With PET-OMat-S (machine-learned potential), we obtain for Co₂PtNi (No. 47) a minimum optical phonon frequency ω_min at the Γ point (imaginary modes negative) of 112.9 cm-1.
With PBE+D3(BJ), we obtain for 1T-TiSe₂ (No. 164) (ε_biax = -1% in the (0001) plane) a minimum optical phonon frequency ω_min at the Γ point (imaginary modes negative) of 140.5 cm-1.
Calculations on La₂NiAlO₆ (No. 123) with MACE-MPA-0 (machine-learned potential) yield a minimum optical phonon frequency ω_min at the Γ point (imaginary modes negative) of 68.24 cm-1.
Calculations on β-MoGe₂ (No. 139) (+1% (001) biaxial strain, out-of-plane dimension fixed) with DFT (PBE) yield a minimum optical phonon frequency ω_min at the Γ point (imaginary modes negative) of 174.8 cm-1.
Calculations on ThNi2Ge2 (I4/mmm) (+1.5% biaxial strain in the (001) plane, other dimensions held) with SevenNet-l3i5 (machine-learned potential) yield a minimum optical phonon frequency ω_min at the Γ point (imaginary modes negative) of -58.80 cm-1.
Calculations on SnTiSSe₃ (No. 156) with PET-MAD-S 1.6+D3(BJ) (machine-learned potential) yield a minimum optical phonon frequency ω_min at the Γ point (imaginary modes negative) of 29.14 cm-1.
Calculations on PbAl₂TiO₆ (No. 123) with SevenNet-l3i5 (machine-learned potential) yield a minimum optical phonon frequency ω_min at the Γ point (imaginary modes negative) of -376.8 cm-1.
Calculations on BaAlSi (No. 187) (ε_biax = -1% in the (0001) plane) with AM05 yield a minimum optical phonon frequency ω_min at the Γ point (imaginary modes negative) of 108.0 cm-1.
With DFT (PBEsol), we obtain for a sheet of NbCoTe2 a minimum optical phonon frequency ω_min at the Γ point (imaginary modes negative) of 39.41 cm-1.
Calculations on LiGaSTe (No. 39) with PET-OMat-S (machine-learned potential) yield a minimum optical phonon frequency ω_min at the Γ point (imaginary modes negative) of 40.25 cm-1.
Calculations on MoP (P-6m2) with revPBE yield a minimum optical phonon frequency ω_min at the Γ point (imaginary modes negative) of 387.1 cm-1.
With MACE-MPA-0 (machine-learned potential), we obtain for PbSi₃C₂Ge₂ (No. 38) (remark: doubtful: it relaxed to a cell whose proportions differ from the given one's by over 8%) a minimum optical phonon frequency ω_min at the Γ point (imaginary modes negative) of -66.15 cm-1.
Calculations on In₂Al₅P₇ (No. 160) with GFN1-xTB (tight binding) yield a minimum optical phonon frequency ω_min at the Γ point (imaginary modes negative) of 32.65 cm-1.
Calculations on TiTaRu₄ (No. 216) with MACE-MPA-0 (machine-learned potential) yield a minimum optical phonon frequency ω_min at the Γ point (imaginary modes negative) of -68.32 cm-1.
Calculations on ZnO (F-43m) (+3% uniaxial strain along [111]) with PET-OMat-S (machine-learned potential) yield a minimum optical phonon frequency ω_min at the Γ point (imaginary modes negative) of 349.8 cm-1.
Calculations on PbB2GeO6 (R-3) with DFT (PBEsol) yield a minimum optical phonon frequency ω_min at the Γ point (imaginary modes negative) of 87.99 cm-1.
Calculations on 4H-SiC (P63mc) (+0.8% uniaxial strain along [1-100]) with Vashishta (force field) yield a minimum optical phonon frequency ω_min at the Γ point (imaginary modes negative) of 181.7 cm-1.
Calculations on SrSe₂ (No. 139) with PBE+D3(BJ) yield a minimum optical phonon frequency ω_min at the Γ point (imaginary modes negative) of 38.34 cm-1.
In experiments on unstrained WS2 (3R, R3m), the electronic permittivity is 6.8 (along c, 77 K, derived from reflectance at 0.83 um, liquid-nitrogen temperature). Calculations on WS₂ (No. 194) (ε_biax = +1.5% in the (0001) plane) with PBE+D3(BJ) yield a minimum optical phonon frequency ω_min at the Γ point (imaginary modes negative) of 29.30 cm-1 and an orientationally averaged electronic relative permittivity εr,∞ of 11.79.
With PET-MAD-S 1.6+D3(BJ) (machine-learned potential), we obtain for ZrSiC₂ (No. 186) a minimum optical phonon frequency ω_min at the Γ point (imaginary modes negative) of 81.74 cm-1.
Calculations on LiAg₂Pb (No. 225) with PET-MAD-S 1.6 (machine-learned potential) yield a minimum optical phonon frequency ω_min at the Γ point (imaginary modes negative) of 68.30 cm-1.
With PET-OMat-S (machine-learned potential), we obtain for RuNiGeSi (P21/m) a minimum optical phonon frequency ω_min at the Γ point (imaginary modes negative) of 103.4 cm-1.
Calculations on CuAlTe₂ (No. 156) (ε_biax = +1% in the (0001) plane) with PET-MAD-S 1.6+D3(BJ) (machine-learned potential) yield a minimum optical phonon frequency ω_min at the Γ point (imaginary modes negative) of 43.01 cm-1.
With PET-OMAD-S (machine-learned potential), we obtain for V₂WN₃ (No. 190) a minimum optical phonon frequency ω_min at the Γ point (imaginary modes negative) of 195.5 cm-1.